DFT-r2SCAN run on amorphous InGaZnO_x (In/Ga/Zn molar ratio 3/1/1), O atom (bonded to 3 In at 2.12 to 2.14 Å), undefected host, quenched structure no. 4 (remark: such values missed their lab check; a learned potential made the glass) finished: C_Q(¹⁷O) = 4.63 MHz, EFG asymmetry parameter η = 0.72
HSE06 on r2SCAN geometries run on amorphous indium zinc oxide with an atomic In:Zn ratio of 1:1, O atom (bonded to 2 In and 2 Zn; 3.62 Å from the defect) at an O vacancy holding two H (charge +2; as one H on metal and a hydroxyl; the missing O was bonded to 4 In; nearest metals In at 1.9 Å, In at 2.2 Å, In at 2.3 Å, In at 2.3 Å and Zn at 3.5 Å) (remark: such values missed their lab check; a learned potential made the glass) finished: C_Q(¹⁷O) = -4.73 MHz
LAK on r2SCAN geometries run on amorphous gallium zinc oxide with an atomic Ga:Zn ratio of 1:5, O atom (bonded to 2 Ga and 2 Zn; 3.92 Å from the defect) at interstitial H (charge +1; as a hydroxyl; nearest metals Zn at 2.6 Å, Zn at 2.7 Å, Zn at 2.8 Å, Zn at 3.0 Å and Zn at 3.0 Å) (remark: such values missed their lab check; a learned potential made the glass; includes a lasting rearrangement of the glass; the sign means little, as η is near 1) finished: C_Q(¹⁷O) = 2.62 MHz
HSE06 on r2SCAN geometries run on amorphous InGaZnO4 with a low mass density of 5.24 g cm⁻³, O atom (bonded to 1 Ga and 2 Zn; 3.02 Å from the defect) at an O vacancy holding two H (charge 0; as two H on metals; the missing O was bonded to 2 Ga and 1 Zn; nearest metals Ga at 1.7 Å, Ga at 1.9 Å, Zn at 3.4 Å, In at 3.9 Å and Ga at 4.1 Å) (remark: such values missed their lab check; a learned potential made the glass) finished: C_Q(¹⁷O) = 4.83 MHz
HSE06 on r2SCAN geometries run on amorphous In-Ga-Zn oxide (In:Ga:Zn = 1:1:4), O atom (bonded to 2 In and 1 Ga; 3.95 Å from the defect) at interstitial H (charge -1; as a hydroxyl; nearest metals Zn at 2.3 Å, In at 2.6 Å, Ga at 2.7 Å, In at 2.8 Å and Ga at 2.8 Å) (remark: such values missed their lab check; a learned potential made the glass; it may ionize in a larger cell; metals trap two of the electrons, and in HSE06 such forms are almost never as stable as charge +1) finished: C_Q(¹⁷O) = 3.95 MHz
DFT-r2SCAN run on amorphous InGaZnO_x (In/Ga/Zn molar ratio 5/1/6), O atom (bonded to 2 In and 1 Zn; 1.82 Å from the defect) at interstitial H (charge -1; as a hydroxyl; nearest metals In at 2.6 Å, Zn at 2.6 Å, In at 2.7 Å, Zn at 2.7 Å and In at 2.8 Å) (remark: such values missed their lab check; a learned potential made the glass; the structure isn't a minimum in HSE06; it may ionize in a larger cell; metals trap two of the electrons, and in HSE06 such forms are almost never as stable as charge +1; the sign means little, as η is near 1) finished: C_Q(¹⁷O) = 3.09 MHz, EFG asymmetry parameter η = 0.98
HSE06 on r2SCAN geometries run on amorphous InGaZnO_x (In/Ga/Zn molar ratio 1/3/2), O atom (bonded to 3 Ga and 1 Zn; to 2 Ga and 1 Zn without the defect; 3.16 Å from the defect) at an O vacancy holding one H (charge +1; as H on metal; the missing O was bonded to 1 In and 2 Ga; nearest metals Ga at 1.8 Å, In at 2.1 Å, Ga at 2.8 Å, Ga at 3.2 Å and Ga at 3.2 Å) (remark: such values missed their lab check; a learned potential made the glass; the sign means little, as η is near 1) finished: C_Q(¹⁷O) = -3.94 MHz
DFT-r2SCAN run on amorphous In-Ga-Zn oxide (In:Ga:Zn = 2:3:1), O atom (bonded to 1 In and 2 Ga; 2.71 Å from the defect) at an O vacancy holding one H (charge -1; as H on metal; the missing O was bonded to 1 In and 2 Ga; nearest metals Ga at 1.8 Å, Ga at 1.8 Å, In at 2.1 Å, Ga at 3.6 Å and Ga at 3.6 Å) (remark: such values missed their lab check; a learned potential made the glass; it may ionize in a larger cell; metals trap two of the electrons, and in HSE06 such forms are almost never as stable as charge +1) finished: C_Q(¹⁷O) = 5.82 MHz, EFG asymmetry parameter η = 0.15
LAK on r2SCAN geometries run on amorphous InGaZnO_x (In/Ga/Zn molar ratio 3/1/2), O atom (bonded to 3 In; 3.27 Å from the defect) at an O vacancy holding one H (charge -1; as H on metal; the missing O was bonded to 3 In and 1 Zn; nearest metals In at 1.7 Å, In at 2.1 Å, In at 2.5 Å, In at 2.7 Å and Zn at 3.7 Å) (remark: such values missed their lab check; a learned potential made the glass; it may ionize in a larger cell; metals trap two of the electrons, and in HSE06 such forms are almost never as stable as charge +1) finished: C_Q(¹⁷O) = 3.92 MHz
DFT-r2SCAN run on amorphous InGaZnO_x (In/Ga/Zn molar ratio 10/1/1), O atom (bonded to 3 In and 1 Ga; 2.51 Å from the defect) at interstitial H (charge -1; as H on metal; nearest metals In at 1.9 Å, In at 2.0 Å, Ga at 2.8 Å, Ga at 3.0 Å and In at 3.1 Å) (remark: such values missed their lab check; a learned potential made the glass; usually not the lowest form at this charge; the sign means little, as η is near 1) finished: C_Q(¹⁷O) = 2.46 MHz, EFG asymmetry parameter η = 0.91
LAK on r2SCAN geometries run on amorphous InGaZnO_x (In/Ga/Zn molar ratio 1/3/6), O atom (bonded to 1 In, 1 Ga and 1 Zn; to 1 In and 2 Zn without the defect; 1.80 Å from the defect) at an O vacancy (charge +2; the missing O was bonded to 2 Ga and 1 Zn; nearest metals Ga at 1.8 Å, Zn at 2.0 Å, Ga at 2.7 Å, Zn at 3.0 Å and Zn at 3.5 Å) (remark: such values missed their lab check; a learned potential made the glass; includes a lasting rearrangement of the glass) finished: C_Q(¹⁷O) = 5.39 MHz
LAK on r2SCAN geometries run on amorphous indium zinc oxide with an atomic In:Zn ratio of 2:1, O atom (bonded to 1 In and 3 Zn; 3.34 Å from the defect) at an O vacancy holding one H (charge -1; as H on metal; the missing O was bonded to 3 In and 1 Zn; nearest metals Zn at 1.8 Å, In at 1.8 Å, In at 2.2 Å, Zn at 2.9 Å and In at 3.2 Å) (remark: such values missed their lab check; a learned potential made the glass; it may ionize in a larger cell; metals trap two of the electrons, and in HSE06 such forms are almost never as stable as charge +1) finished: C_Q(¹⁷O) = 1.33 MHz